Computed values

| compound | symmetry | system | functional | remark | result |
|---|---|---|---|---|---|
| monoclinic WMoSSe3 | P2_1/m | two-dimensional crystal, N = 4 layers | TM | - | ionisation energy 4.9 eV |
| chalcopyrite cadmium tin phosphide | - | substitutional bismuth impurity at the cadmium site, 1 out of 8 | LDA | doubtful: it includes the strain energy of another functional's geometry | substitution energy 2.1 eV |